crystal  system  theory  remark  ⁶⁹Ga isotropic HFC constant [MHz]  ⁶⁹Ga hyperfine tensor eigenvalue closest to zero [MHz]  intermediate-magnitude principal value of the ⁶⁹Ga hyperfine tensor [MHz]  principal value of A(⁶⁹Ga) with the largest magnitude [MHz]
amorphous Ga2O3  Ga atom (neighbours O at 1.89, 1.92, 2.09 and 2.09 Å; nearest metal Ga at 3.05 Å; 1.76 Å from the defect) with the most spin in its sphere at an O vacancy holding one H (charge 0; as H on metal; the missing O was bonded to 3 Ga; nearest metals Ga at 1.8 Å, Ga at 1.8 Å, Ga at 2.5 Å, Ga at 3.1 Å and Ga at 3.4 Å)  LAK on r2SCAN geometries  not checked against measurements; a learned potential made the glass; the isotropic part lacks core polarization; this form is never the stable one in HSE06  2729  2663  2668  2855
amorphous Ga-Zn oxide (Ga:Zn = 5:1)  Ga atom (neighbours O at 1.83, 1.83, 1.85 and 1.91 Å; nearest metal Ga at 2.96 Å; 3.72 Å from the defect) at an O vacancy (charge +1; the missing O was bonded to 2 Ga and 1 Zn; nearest metals Ga at 1.6 Å, Ga at 1.7 Å, Zn at 2.2 Å, Ga at 2.9 Å and Ga at 3.2 Å)  LAK on r2SCAN geometries  not checked against measurements; a learned potential made the glass; the isotropic part lacks core polarization; this form is never the stable one in HSE06  117  113  113  124
low-density amorphous InGaZnO4 (5.24 g/cm³)  Ga atom (neighbours O at 1.82, 1.83, 1.85 and 1.89 Å; nearest metal Zn at 3.13 Å; 4.71 Å from the defect) at an O vacancy (charge +1; the missing O was bonded to 2 Ga and 1 Zn; nearest metals Ga at 1.8 Å, Zn at 2.1 Å, Ga at 2.7 Å, Zn at 3.1 Å and Zn at 3.6 Å)  HSE06 on r2SCAN geometries  not checked against measurements; a learned potential made the glass; this method's Ga and In couplings were 30 to 70% too small in two measured radicals; the isotropic part lacks core polarization; this form is never the stable one in HSE06  54.6  51.9  52.3  59.5
amorphous In-Ga-Zn oxide (In:Ga:Zn = 2:3:1)  Ga atom (neighbours O at 1.86, 1.87 and 1.93 Å; nearest metal Ga at 3.04 Å; 1.7 Å from the defect) with the most spin in its sphere at an O vacancy (charge +1; the missing O was bonded to 1 In and 2 Ga; nearest metals Ga at 1.7 Å, In at 2.1 Å, Ga at 2.6 Å, Ga at 2.6 Å and Ga at 3.4 Å)  DFT-r2SCAN  not checked against measurements; a learned potential made the glass; this method's Ga and In couplings were 30 to 70% too small in two measured radicals; the isotropic part lacks core polarization; this form is never the stable one in HSE06  2557  2486  2489  2698
amorphous Ga-Zn oxide (Ga:Zn = 1:1)  Ga atom (neighbours O at 1.81, 1.84, 1.84 and 1.87 Å; nearest metal Ga at 3.00 Å; 4.94 Å from the defect) at an O vacancy (charge +1; the missing O was bonded to 2 Ga and 1 Zn; nearest metals Ga at 1.8 Å, Zn at 2.5 Å, Ga at 2.7 Å, Zn at 3.6 Å and Ga at 3.7 Å)  HSE06 on r2SCAN geometries  not checked against measurements; a learned potential made the glass; this method's Ga and In couplings were 30 to 70% too small in two measured radicals; the isotropic part lacks core polarization; this form is never the stable one in HSE06  59.9  56.3  56.8  66.4
amorphous In-Ga oxide (In:Ga = 1:5)  Ga atom (neighbours O at 1.77, 1.83 and 1.93 Å; H at 1.75 Å; nearest metal Ga at 3.14 Å; 1.75 Å from the defect) with the most spin in its sphere at an O vacancy holding two H (charge +1; as H2; the missing O was bonded to 1 In and 2 Ga; nearest metals Ga at 1.9 Å, Ga at 2.2 Å, In at 2.4 Å, Ga at 3.3 Å and Ga at 3.6 Å)  HSE06 on r2SCAN geometries  not checked against measurements; a learned potential made the glass; this method's Ga and In couplings were 30 to 70% too small in two measured radicals; the isotropic part lacks core polarization; this form is never the stable one in HSE06  1309  1238  1240  1449
amorphous Ga-Zn mixed oxide with a molar Ga-to-Zn ratio of 2:1  Ga atom (neighbours O at 1.79, 1.82, 1.86 and 1.88 Å; nearest metal Ga at 3.10 Å; 4.55 Å from the defect) at an O vacancy (charge +1; the missing O was bonded to 2 Ga and 2 Zn; nearest metals Ga at 1.8 Å, Zn at 2.1 Å, Ga at 2.4 Å, Zn at 2.5 Å and Ga at 3.4 Å)  DFT-r2SCAN  not checked against measurements; a learned potential made the glass; this method's Ga and In couplings were 30 to 70% too small in two measured radicals; the isotropic part lacks core polarization; this form is never the stable one in HSE06  66.4  63.3  63.7  72.0